Computed values

[DFT (PBEsol)] wurtzite GaN with Ca on 4.17% of the cation sites and Ta on 2.08% of the cation sites, stress-free, one quasi-random Ga45Ca2TaN48 cell (remark: the same calculation in r2SCAN+rVV10 missed its lab check): ion-clamped dielectric constant perpendicular to c = 6.00, high-frequency dielectric constant parallel to the c axis = 6.20
[r2SCAN with half a core hole] amorphous In-Ga-Zn oxide (In:Ga:Zn = 1:3:6), O atom (neighbours Zn at 1.97 Å (which has 4 O), Zn at 2.00 Å (4 O), In at 2.03 Å (5 O); 2.81 Å from the defect) at an O vacancy (charge 0; the missing O was bonded to 1 In, 2 Ga and 1 Zn; nearest metals Ga at 1.6 Å, Ga at 1.7 Å, Zn at 1.8 Å, In at 2.8 Å and Ga at 3.2 Å), 1 eV broadening, energy scale calibrated to ZnO's measured peak (remark: such values missed their lab check; a learned potential made the glass): oxygen K-edge XAS onset (0.25 Mb cross-section threshold) = 530.51 eV, intensity-weighted mean energy of the O K-edge absorption (528–548 eV) = 538.69 eV, position of the 1st of 4 absorption peaks at the O K edge = 534.1 eV, energy of the 2nd of 4 peaks in the O K-edge XANES = 538.1 eV, O K-edge XANES peak position (peak 3 of 4) = 540.6 eV, O K-edge XANES peak energy (peak 4 of 4) = 544.1 eV
[r2SCAN-D4//ωB97X-D3(BJ)] gaseous HfS, name: hafnium monosulfide (remark: not checked against measurements; includes a large, rough spin-orbit shift): E(neutral) − E(anion) with both at the neutral equilibrium geometry = 1.47 eV, adiabatic EA = 1.54 eV, VDE (anion) = 1.68 eV
[HSE06-D3(BJ)//r2SCAN+rVV10] Cu2O(100) with 5.6 bridging OH per nm² (a model of copper's native oxide), reaction Hf(NMe2)4 → Hf(NMe2)3* + NMe2* (Hf(NMe2)4 = tetrakis(dimethylamido)hafnium) at a full inhibitor layer of butylphosphonic acid (bound by BuPO3H2 + OH* → PC4H10O3* + H2O; 5.6 per nm²), less one molecule per cell,, 1.43 nm² cell (remark: not checked against measurements; from a constrained structure, not a true saddle; the reference layer relaxed to a lower form): transition-state energy relative to the separated reactants = 7.37 eV, ETS − EIS, with the adsorbed state as initial state (IS) = 8.10 eV
[r2SCAN ΔSCF on HSE06 geometries] SiO2 on Si(110), Si atom (bonded to 1 H at 1.52 Å, 1 O at 1.72 Å and 3 Si at 2.36 to 2.44 Å; bonded to the added H; 0.4 Å into the Si from the interface) at interstitial H (charge -1; 0.1 Å into the Si from the interface) in a stack (remark: atoms' shifts narrowly missed their lab check; one small model of the interface; the frozen core made Si's shifts 12% too large in test molecules): BE(Si 2p) − mean BE(Si 2p inside defect-free Si) = -0.05 eV
[r2SCAN+rVV10//rev-vdW-DF2] Ru(dmpd) adsorbed on Ru(10-11), dmpd: 2,4-dimethylpentadienyl (remark: the same calculation in rev-vdW-DF2 missed its lab check): formation energy with Ru(s), CH4(g) and H2(g) as reference states = 4.99 eV
[transition-state theory on HSE06-D3(BJ)//r2SCAN+rVV10] Si(100)-(2×1), with one H on each dimer atom, reaction Si-H* + MoCl5 → Si-Cl* + MoHCl4 at a full inhibitor layer of butylphosphonic acid (bound by BuPO3H2 + H* → PC4H10O3* + H2; 5.1 per nm²), 1.18 nm² cell, gas at 10 Pa (remark: not checked against measurements; a surface atom is drawn up, over an unknown barrier; from a constrained structure, not a true saddle; its electronic state is in doubt; other bonds change too; the final products' energy is unknown; with estimated vibrations): lg(r_net / s⁻¹) per site, competing pathways excluded, T = 250 °C = -21.6, lg(r_net / s⁻¹) per site, competing pathways excluded, T = 400 °C = -16.9, lg(r_net / s⁻¹) per site, competing pathways excluded, T = 550 °C = -13.9
[PBE0-D3(BJ)//ωB97X-D3(BJ)] dissociation of RhHCl2 into RhHCl and Cl in the gas phase (remark: not checked against measurements; a ground state's spin is unsure): bond dissociation energy at 0 K = 3.04 eV
[rev-vdW-DF2] *AlClI → *AlI + *Cl on the Al/Ni-terminated NiAl(110) facet (remark: this method missed its lab check): activation barrier relative to the adsorbed reactant = 0.49 eV
[harmonic transition-state theory on rev-vdW-DF2] NH3* + I* -> NH2* + HI* on Rh (111) (remark: this method missed its lab check on barriers; only an estimate, as no saddle converged): log10 of the forward reaction rate per site in s⁻¹ at unit coverages and 200 °C = -12.6, log10 of the forward reaction rate per site in s⁻¹ at unit coverages and 300 °C = -8.1, log10 of the forward reaction rate per site in s⁻¹ at unit coverages and 400 °C = -4.9, common logarithm of the rate constant of the back reaction in s⁻¹ per site, at 300 °C and unit coverages = 9.4
[r2SCAN+rVV10] unsupported (-101) nanosheet comprising 10 cationic layers of m-ZrO2 (P21/c), bare (remark: not checked against measurements): effective coordination number (ECN) in cation layer 1 from the surface, top and bottom averaged = 4.8, effective coordination number (ECN) in cation layer 2 from the surface, top and bottom averaged = 6.8, effective coordination number (ECN) in cation layer 3 from the surface, top and bottom averaged = 6.9, effective coordination number (ECN) in cation layer 4 from the surface, top and bottom averaged = 6.8, effective coordination number (ECN) in cation layer 5 from the surface, top and bottom averaged = 6.8
[RPBE + defect scattering theory] Cu3Al (Pmmn), Cl on Al's site, with the a axis shorter than b (remark: not checked against measurements): direction-averaged residual resistivity per atomic percent in the dilute limit = 13.5 μΩ cm per at.%
[PBE0-D3(BJ) on r2SCAN+rVV10 geometries] hydrogenated amorphous silicon nitride (SiN:H) with 20% H (modelled as Si44N62H26), one NH3 molecule, at one cell's bottleneck, in a ring of 9 Si and 9 N atoms, centred 1.7 Å from the nearest atom of the undisturbed glass, closest contact N to H 1.66 Å (remark: not checked against measurements; the glass is a bond-switching model; for the intact gas, which may also react with the glass): permeation barrier (highest point on the lowest-barrier path through the glass, relative to the free gas) = 0.81 eV, overall diffusion barrier along the optimal minimum-energy path (MEP) through the glass, referenced to the lowest-energy site = 1.60 eV
[RPBE on rescaled r2SCAN geometries] cobalt silicide (CoSi2) (Fm-3m, No. 225), freestanding 3.07 nm thick membrane with (111) surface orientation, made, 30 atomic layers, both faces Si-terminated and cut 0.77 Å above the next Co layer, 300 K, current along [10-1] (remark: not checked against measurements): ballistic conductance per unit width = 29.4 G₀/nm, Sharvin conductance per unit area = 0.733 ×10¹⁵ S/m², ballistic conductance per unit area relative to bulk = 0.937, relative conductivity σ/σ_bulk (constant-τ approximation, same τ for both) = 0.769
[rev-vdW-DF2 with HSE06 band edges] α-Bi2Te3, Cr_i defect, with the pure elements as reservoirs (remark: a lower state may be missing; not checked against measurements): formation energy ΔEf with the Fermi level at the center of the bandgap = 0.89 eV, equilibrium charge state for a mid-gap Fermi level = 2 e
[scalar-relativistic LDA] an isolated pair of neutral Al and Ta atoms, lowest electronic state found, head-on collision, by centre-of-mass energy (remark: not checked against measurements; lacks spin-orbit coupling, which matters here): distance of closest approach at 1 eV = 1.842 angstrom, distance of closest approach at 3 eV = 1.738 angstrom, distance of closest approach at 10 eV = 1.538 angstrom, distance of closest approach at 30 eV = 1.296 angstrom, distance of closest approach at 100 eV = 1.025 angstrom